Calculated properties

Within DFT-r2SCAN, rhombohedral CaGa2P2O7 in R32 is found to have a hole mass (harmonic mean over directions) of 1.837 m_e.
Within PBEsol+D3, monoclinic AgGaSeTe in Cc (remark: doubtful: this method may have relaxed the cell to another structure than the given one) is found to have a hole mass (harmonic mean over directions) of 0.115 m_e.
monoclinic SrAlSiP3 in P2_1 was studied in vdW-DF3-opt1 (remark: doubtful), where its hole mass (harmonic mean over directions) equals 0.649 m_e.
Within DFT-PBEsol, hexagonal NaIrS2 in P6_3/mmc is found to have a hole mass (harmonic mean over directions) of 1.033 m_e, a shear modulus (Hill average) of 26.09 GPa, a Young's modulus (Hill average) of 70.29 GPa, an elastic constant C11 of 174.1 GPa and an elastic constant C12 of 65.90 GPa.
monoclinic NaAgAl2S2Te2 in C2 was studied in DFT-r2SCAN (remark: doubtful), where its hole mass (harmonic mean over directions) equals 1.280 m_e.
Within DFT-r2SCAN, monoclinic Al2Te2BrI in Cm is found to have a hole mass (harmonic mean over directions) of 0.635 m_e.
rhombohedral Ca2InIO6 in R3 was studied in DFT-r2SCAN (remark: doubtful), where its hole mass (harmonic mean over directions) equals 2.977 m_e.
Within r²SCAN+D3(BJ)-ATM, FrRbK2OBr2 in I4mm (remark: doubtful) is found to have a hole mass (harmonic mean over directions) of 1.766 m_e.